{"compound": "monoclinic NiVO4", "space_group": "C2/c, monoclinic", "system": "(110) slab, 13.6 Å thick layer", "method": "BLYP", "remark": "doubtful: the run may have ended in a false, metastable or unconverged electronic or spin state", "magnetic moment [μ_B/atom]": 0.22}
{"compound": "orthorhombic KScRu2O6", "space_group": "Imm2, orthorhombic", "system": "(100) slab, 5.6 Å thick layer", "method": "HSE06", "magnetic moment [μ_B/atom]": 0.40}
{"compound": "MoCo2Pt", "system": "(100) film, about 7 Å thick, with Ir for the outermost Co", "method": "TM", "magnetic moment [μ_B/atom]": 0.34}
{"compound": "tetragonal RuIr2Co", "space_group": "I4/mmm, tetragonal", "method": "vdW-DF2", "remark": "doubtful: the cells may be in different spin or electronic states, so their differences needn't come from the stated change", "magnetic moment [μ_B/atom]": 0.00}
{"compound": "monoclinic BaCoTe2O8", "space_group": "C2/m, monoclinic", "method": "r2SCAN+rVV10", "magnetic moment [μ_B/atom]": 0.25}
{"compound": "hexagonal FePt2", "space_group": "P-62m, hexagonal", "system": "(10-10) slab, 12.7 Å thick layer", "method": "r2SCAN+rVV10", "magnetic moment [μ_B/atom]": 1.37}
{"compound": "tetragonal SrMn2C2", "space_group": "I4/mmm, tetragonal", "system": "(100) slab, 5.3 Å thick layer", "method": "r2SCAN", "remark": "doubtful", "magnetic moment [μ_B/atom]": 0.65}
{"compound": "EuCrO3", "system": "film with its surfaces parallel to the (001) planes, ≈8 Å thick, O → Se substitution at the outermost O sites", "method": "HSE06", "magnetic moment [μ_B/atom]": 1.80}